First-principles data

When the (201) CaY₃CuAu₃Si₄ surface (C2/m) is calculated with r²SCAN, the surface energy is 1.20 J/m². We ran r²SCAN on BaLu2Se4 (Pnma) and found that its energy of formation is -2.23 eV per atom. When Bi₂Mg₄O₉ (Pbcn) is calculated with r²SCAN, the theoretical band gap is 1.70 eV. We ran r²SCAN on NiHf₁₁O₂₄ (P1̄) and found that its net moment is 0.00 μB per atom. When TlAg47S24 (Amm2) is calculated with r2SCANh, the net moment is 0.00 μB per atom. We ran r2SCAN+rVV10 on the (012) α′-P₄Se₃ surface and found that its surface energy is 0.17 J/m². When a neutral B vacancy defect (Vac_B) in Zr(BH₄)₂F₂ (Fmm2) is calculated with r2SCAN+rVV10, the change of the net moment by a vacancy is 1 μB. When the (112) Mn₂AlSi surface (I4/mmm) is calculated with r²SCAN, the adsorption energy of F by r2SCAN is -1.48 eV.